VRe (Pm3̄m) by revTPSS => N(E) within ~0.2 eV of E_F 0.471 states/eV per atom, mean Fermi velocity ⟨v_F⟩ 5.190 10⁵ m/s, total-energy difference E − E_Imma -32.91 meV atom⁻¹
La2NiLiGe4 (Amm2) by mBEEF (remark: doubtful: it includes the strain energy of another functional's geometry) => formation energy -0.76 eV per atom